1. bare Cu(100), reaction Ru(EtCp)2 → C14H17Ru* + H* (by C-H scission; Ru(EtCp)2 = bis(ethylcyclopentadienyl)ruthenium) at a full inhibitor layer of butanethiol (bound by BuSH → C4H9S* + ½ H2; 5.9 per nm²), less one molecule per cell,, 1.01 nm² cell: r2SCAN+rVV10 (remark: the reference layer relaxed to a lower form) partial charge of the reacting Cu atom at the transition state from Bader analysis 0.36 e, partial charge of the reacting C atom at the transition state from Bader analysis -0.17 e, partial charge of the reacting H atom at the transition state from Bader analysis -0.08 e